HSE06 run on tetragonal ThBiDy₂LaO₄Te (P4mm) (remark: 4f moments left out) finished: magnetization M = 0.00 μB/atom
r2SCAN run on monoclinic Y₃CO (C2/m), spin-orbit: if heavy finished: logarithmically averaged phonon energy ħω_log = 24.2 meV, λ_ep⟨(ħω)²⟩ in r²SCAN, including any correction for spin–orbit coupling = 287 meV²